First-principles data

* AlB2-type TaB2, applied [1-100]–[0001] shear of +3.6%: DFT-PBEsol average distance from each atom to its closest neighbor 1.980 angstrom, shortest B–neighbor distance in the first coordination shell 1.780 angstrom, first-shell B bond distance (max.) 1.782 angstrom
* Al2BP3 in No. 156, -2.4% equibiaxial strain in (0001), other strain components zero: DFT-PBEsol average distance from each atom to its closest neighbor 2.139 angstrom, shortest B–neighbor distance in the first coordination shell 1.955 angstrom, first-shell B bond distance (max.) 2.131 angstrom
* LaPt5 in No. 191, lattice parameters set to LaZn5 values: DFT-PBEsol average distance from each atom to its closest neighbor 2.688 angstrom, average distance from the Pt site to its first coordination shell 2.631 angstrom
* Ta2RuAl in I4/mmm, on the lattice of Ta2RuCu: DFT-PBEsol average distance from each atom to its closest neighbor 2.745 angstrom, mean distance d_avg of the 12 nearest atoms from the Al site 2.767 angstrom
* MoAg2 in No. 71, lattice parameters set to MoPt2 values: DFT (r2SCAN) average distance from each atom to its closest neighbor 2.760 angstrom, mean distance d_avg of the 12 nearest atoms from the Ag site 2.777 angstrom
* Ti in Fm-3m, +1.6% biaxial strain in the (111) plane, other dimensions held: DFT-PBEsol average distance from each atom to its closest neighbor 2.884 angstrom, shortest Ti–neighbor distance in the first coordination shell 2.884 angstrom, first-shell Ti bond distance (max.) 2.915 angstrom
* HfWRuC in No. 187, lattice parameters set to HfWAlC values: DFT (r2SCAN) average distance from each atom to its closest neighbor 2.355 angstrom, mean distance d_avg of the 12 nearest atoms from the Ru site 2.967 angstrom
* hexagonal VB2, applied [0001]–[11-20] shear of +6.75%: DFT-PBEsol average distance from each atom to its closest neighbor 1.885 angstrom, shortest V–neighbor distance in the first coordination shell 2.213 angstrom, first-shell V bond distance (max.) 2.345 angstrom
* SrCuP in P63/mmc, on the lattice of CaCuP: DFT-PBEsol average distance from each atom to its closest neighbor 2.537 angstrom, mean distance d_avg of the 12 nearest atoms from the Sr site 3.014 angstrom
* InBAs2 in No. 115: DFT-PBEsol average distance from each atom to its closest neighbor 2.272 angstrom, a 3.736 angstrom, unit cell dimension c 5.754 angstrom, mean distance d_avg of the 4 nearest atoms from the In site 2.573 angstrom
* CuAu-I GaAlAs2, +2.4% equibiaxial strain in (110), other strain components zero: DFT-PBEsol average distance from each atom to its closest neighbor 2.500 angstrom, shortest As–neighbor distance in the first coordination shell 2.498 angstrom, first-shell As bond distance (max.) 2.506 angstrom
* YCu in Pm-3m, on the lattice of YAg: DFT-PBEsol average distance from each atom to its closest neighbor 3.101 angstrom, mean distance d_avg of the 8 nearest atoms from the Cu site 3.101 angstrom
* Ni3Se2 in No. 155, lattice parameters set to Ni3S2 values: DFT-PBEsol average distance from each atom to its closest neighbor 2.220 angstrom, mean distance d_avg of the 6 nearest atoms from the Se site 2.274 angstrom
* AgGaS2 in No. 122, lattice parameters set to AgGaSe2 values: DFT-PBEsol average distance from each atom to its closest neighbor 2.450 angstrom, mean distance d_avg of the 4 nearest atoms from the S site 2.517 angstrom
* sudburyite (PdSb) in No. 194, +3% equibiaxial strain in (0001), other strain components zero: DFT-PBEsol average distance from each atom to its closest neighbor 2.794 angstrom, shortest Sb–neighbor distance in the first coordination shell 2.802 angstrom, first-shell Sb bond distance (max.) 2.802 angstrom
* Pt2Al3 in No. 164, ε = +1% along [0001], all other strain components zero: DFT-PBEsol average distance from each atom to its closest neighbor 2.531 angstrom, shortest Pt–neighbor distance in the first coordination shell 2.520 angstrom, first-shell Pt bond distance (max.) 2.983 angstrom
* NaSbTe2 in R-3m, on the lattice of AgSbTe2: DFT-PBEsol average distance from each atom to its closest neighbor 2.997 angstrom, mean distance d_avg of the 6 nearest atoms from the Na site 3.003 angstrom
* BaTe3 in No. 113, lattice parameters set to BaSe3 values: DFT-PBEsol average distance from each atom to its closest neighbor 3.035 angstrom, average distance from the Te site to its first coordination shell 2.941 angstrom
* antiperovskite Ti3InC, lattice parameters set to Ti3AlC values: DFT-PBEsol average distance from each atom to its closest neighbor 2.242 angstrom, mean distance d_avg of the 12 nearest atoms from the In site 2.928 angstrom
* wurtzite GaN in No. 186, ε = -3% along [0001], all other strain components zero: DFT-PBEsol average distance from each atom to its closest neighbor 1.923 angstrom, shortest Ga–neighbor distance in the first coordination shell 1.923 angstrom, first-shell Ga bond distance (max.) 1.930 angstrom
* SnHfO4 in No. 65, lattice parameters set to SnGeO4 values: DFT-PBEsol average distance from each atom to its closest neighbor 1.973 angstrom, mean distance d_avg of the 6 nearest atoms from the Hf site 1.995 angstrom
* TiNi2Ga in No. 225, lattice parameters set to TiNi2Sn values: DFT-PBEsol average distance from each atom to its closest neighbor 2.615 angstrom, mean distance d_avg of the 8 nearest atoms from the Ga site 2.615 angstrom
* rock-salt LiCl in Fm-3m, +3% biaxial strain in the (110) plane, other dimensions held: DFT (r2SCAN) average distance from each atom to its closest neighbor 2.584 angstrom, shortest Cl–neighbor distance in the first coordination shell 2.584 angstrom, first-shell Cl bond distance (max.) 2.622 angstrom
* TiPd2Sn in No. 225, lattice parameters set to TiNi2Sn values: DFT (r2SCAN) average distance from each atom to its closest neighbor 2.629 angstrom, mean distance d_avg of the 8 nearest atoms from the Pd site 2.629 angstrom
* Hf2Au in No. 139, +2.4% equibiaxial strain in (001), other strain components zero: DFT-PBEsol average distance from each atom to its closest neighbor 2.983 angstrom, shortest Hf–neighbor distance in the first coordination shell 2.983 angstrom, first-shell Hf bond distance (max.) 3.283 angstrom
* YB2 in No. 191, lattice parameters set to ScB2 values: DFT-PBEsol average distance from each atom to its closest neighbor 2.039 angstrom, mean distance d_avg of the 12 nearest atoms from the Y site 2.508 angstrom
* α-Hf, applied [0001]–[11-20] shear of +4.5%: DFT-PBEsol average distance from each atom to its closest neighbor 3.040 angstrom, shortest Hf–neighbor distance in the first coordination shell 3.040 angstrom, first-shell Hf bond distance (max.) 3.160 angstrom
* Y2C in No. 166, -3% equibiaxial strain in (0001), other strain components zero: DFT-PBEsol average distance from each atom to its closest neighbor 2.410 angstrom, shortest Y–neighbor distance in the first coordination shell 2.410 angstrom, first-shell Y bond distance (max.) 2.410 angstrom
* MoAg in Pmma, on the lattice of MoIr: DFT-PBEsol average distance from each atom to its closest neighbor 2.614 angstrom, mean distance d_avg of the 12 nearest atoms from the Ag site 2.743 angstrom
* hexagonal La2O2S, +4.5% equibiaxial strain in (0001), other strain components zero: DFT-PBEsol average distance from each atom to its closest neighbor 2.500 angstrom, shortest La–neighbor distance in the first coordination shell 2.347 angstrom, first-shell La bond distance (max.) 2.503 angstrom
* SrGaSiH in P3m1, +2% biaxial strain in the (0001) plane, other dimensions held: DFT-PBEsol (remark: doubtful) average distance from each atom to its closest neighbor 2.121 angstrom
* Cd2PbS3 in I-4m2, on the lattice of Cd2HgS3: DFT-PBEsol average distance from each atom to its closest neighbor 2.495 angstrom, mean distance d_avg of the 4 nearest atoms from the Pb site 2.715 angstrom